Simulation summary

Sr3HfTi2O9 (space group Cmmm) by DFT-r2SCAN -> volume per atom 12.6 Å3/atom